Calculated properties

Na3ScCl6 in P1 by r2SCAN+rVV10 -> calculated density 2.22 g/cm³, energy relative to the most stable decomposition products 29 meV per atom, atomization energy per atom 3.82 eV/atom
Be3CrO6 in P-421m, No. 113 by r2SCAN+rVV10 -> calculated density 3.24 g/cm³, energy relative to the most stable decomposition products 68 meV per atom, atomization energy per atom 5.68 eV/atom
Cs8Li4Ge12SbAs3 in R3 by DFT-r2SCAN -> calculated density 4.27 g/cm³, energy relative to the most stable decomposition products 23 meV per atom, atomization energy per atom 2.87 eV/atom
ZnAl2As2Te in C2221 by DFT-r2SCAN -> calculated density 4.45 g/cm³, energy relative to the most stable decomposition products 52 meV per atom, atomization energy per atom 3.33 eV/atom
Pb3Ge2Se6 in R-3c, No. 167 by DFT-r2SCAN -> calculated density 6.50 g/cm³, energy relative to the most stable decomposition products 22 meV per atom, atomization energy per atom 3.34 eV/atom
SrSiO3 in Cmcm, No. 63 by r2SCAN+rVV10 -> calculated density 3.69 g/cm³, energy relative to the most stable decomposition products -44 meV per atom, atomization energy per atom 6.37 eV/atom; vs measured: SrSiO3 (monoclinic, C2/c): density 3.65 g/cm³
SrPr2Sc2O7 in P21, No. 4 by r2SCAN+rVV10 -> calculated density 5.66 g/cm³, energy relative to the most stable decomposition products 23 meV per atom
Pt2Bi3 in R-3, No. 148 by DFT-r2SCAN -> calculated density 13.26 g/cm³, energy relative to the most stable decomposition products 26 meV per atom, atomization energy per atom 3.89 eV/atom, DOS at E_F 0.50 per eV per atom
Hg3CdTe4 in P-43m by r2SCAN+rVV10 -> calculated density 7.32 g/cm³, energy relative to the most stable decomposition products 4 meV per atom, atomization energy per atom 1.94 eV/atom
Sc2TaS6 in C2/m, No. 12 by r2SCAN+D4 -> calculated density 3.90 g/cm³, energy relative to the most stable decomposition products 122 meV per atom, DOS at E_F 0.36 per eV per atom
ZrMo2 Laves phase by DFT-r2SCAN -> calculated density 8.60 g/cm³, energy relative to the most stable decomposition products -107 meV per atom, atomization energy per atom 5.77 eV/atom, DOS at E_F 0.50 per eV per atom; vs measured: density 8605 kg/m³ (C15 Laves, polycrystal, X-ray density)
Cu3Ga4Se8 in C2 by r2SCAN+rVV10 -> calculated density 5.50 g/cm³, energy relative to the most stable decomposition products 4 meV per atom, atomization energy per atom 3.64 eV/atom, DOS at E_F 0.42 per eV per atom